Computed values

Calculations on chalcopyrite ZnSiP2 (I-42d) with DD-r²SCANH with spin-orbit coupling yield a lowest direct band-to-band transition energy minus band gap in DD-r2SCANH of 0.00 eV. With DD-r²SCANH with spin-orbit coupling, we obtain for CsB3O5 (P41212) a lowest direct band-to-band transition energy minus band gap in DD-r2SCANH of 0.00 eV.